Crystal  Symmetry  Theory  Electronic DOS in a window of about ±0.2 eV centered on the Fermi energy [states/eV per atom]  avg. Fermi velocity v_F [10⁵ m/s]
zinc-blende NNb  F-43m  PBE  0.655  3.830